We ran GGA-PBEsol on RbLaAsCl (space group R3m, no. 160) (-0.5% (0001) biaxial strain) and found that its strain energy Es is 0.355 meV/atom and its mean biaxial stress (tension positive) is -0.307 GPa.
When RuCoNi2Si8 (space group P4mm, no. 99) (-4.5% (100) biaxial strain) is calculated with PET-OMat-S (machine-learned potential), the strain energy Es is 40.50 meV/atom and the mean biaxial stress (tension positive) is -11.52 GPa.
We ran r²SCAN on NbMoN2 (space group Imm2, no. 44) (-1.5% (001) biaxial strain) (remark: doubtful) and found that its strain energy Es is 12.07 meV/atom.
When ordered Ga0.75Al0.25As (space group Cm, no. 8) (-0.5% (001) biaxial strain) is calculated with GGA-PBEsol, the strain energy Es is 0.469 meV/atom and the mean biaxial stress (tension positive) is -0.667 GPa.
When trigonal trimagnesium diarsenide ((10-10) biaxial strain, ε∥ = +2%, ε⊥ = 0) is calculated with PET-MAD-S 1.6+D3(BJ) (machine-learned potential), the strain energy Es is 6.858 meV/atom and the mean biaxial stress (tension positive) is 2.540 GPa.
We ran EAM (force field) on NiCu3 (space group C2/m) (+0.75% biaxial strain in the (001) plane) and found that its strain energy Es is 0.751 meV/atom and its mean biaxial stress (tension positive) is 1.341 GPa.
We ran PET-OMat-S (machine-learned potential) on anti-K2NiF4-type Ca4Sb2O (-3% (001) biaxial strain) and found that its strain energy Es is 16.54 meV/atom and its mean biaxial stress (tension positive) is -3.642 GPa.
When ditantalum pentoxide (Ta2O5) (space group Pbam, no. 55) (+2.4% (010) biaxial strain) is calculated with MACE-MPA-0 (machine-learned potential), the strain energy Es is 4.818 meV/atom and the mean biaxial stress (tension positive) is 1.724 GPa.
When perite PbBiO2Cl (+4.5% [010]/[001] shear strain) is calculated with PET-OMat-S (machine-learned potential), the strain energy Es is 1.337 meV/atom and the shear stress τ is 0.498 GPa.
We ran rev-vdW-DF2 on an ultrathin sheet of SnSSe (+2.4% equibiaxial in-plane strain) and found that its strain energy Es is 11.28 meV/atom and its mean in-plane 2D stress (positive = tensile) is 1.703 N/m.
We ran GGA-PBEsol on ordered Sn0.25Ge0.75 (space group P-6m2, no. 187) (+2% (0001) biaxial strain) and found that its strain energy Es is 7.824 meV/atom and its mean biaxial stress (tension positive) is 2.520 GPa.
When AlF3 (space group Pm-3m) (-1% biaxial strain in the (001) plane) is calculated with LDA, the strain energy Es is 3.332 meV/atom and the mean biaxial stress (tension positive) is -3.986 GPa.
When zinc-blende hafnium(IV) carbide (+3% strain along the [001] axis, no transverse cell relaxation) is calculated with GGA-PBEsol, the strain energy Es is 7.177 meV/atom and the uniaxial normal stress (compression negative) is 5.417 GPa.
When Pd2Au3Ag (space group C2/m, no. 12) ((001) biaxial strain, ε∥ = +1%, ε⊥ = 0) is calculated with SevenNet-l3i5 (machine-learned potential), the strain energy Es is 2.953 meV/atom and the mean biaxial stress (tension positive) is 2.672 GPa.
We ran PET-OMat-S (machine-learned potential) on BaFCl (space group P4/nmm, no. 129) ((100) biaxial strain, ε∥ = -1.5%, ε⊥ = 0) and found that its strain energy Es is 3.393 meV/atom and its mean biaxial stress (tension positive) is -1.546 GPa.
We ran PET-OMat-S (machine-learned potential) on Fe3Ni4 (space group C2/m, no. 12) (-1% (100) biaxial strain) and found that its strain energy Es is 1.884 meV/atom and its mean biaxial stress (tension positive) is -2.759 GPa.